First-principles data

r2SCAN gives Ti2NbMn3 in P4/mmm (under uniaxial strain of -0.75% in the [001] direction) an average Poisson strain of 0.180 %.

r2SCAN predicts that IrIn6O12 in R-3 (under uniaxial strain of -0.5% in the [0001] direction) has an average Poisson strain of 0.165 %.